DFT results

- Zr5Te6 [P-3m1], Lu substituting for Zr (site 1 of 4), 1 in 15: PET-OMat-S (machine-learned potential) energy of substitution -0.22 eV